H + Fe system (two neutral atoms in free space), spin treatment: unrestricted, state: lowest found / scalar-relativistic r2SCAN / number of excess majority-spin electrons at a distance of 0.05 Å: 3 / number of excess majority-spin electrons at a distance of 0.07 Å: 3 / number of excess majority-spin electrons at a distance of 0.1 Å: 3 / number of excess majority-spin electrons at a distance of 0.125 Å: 3 / number of excess majority-spin electrons at a distance of 0.15 Å: 3 / number of excess majority-spin electrons at a distance of 0.2 Å: 3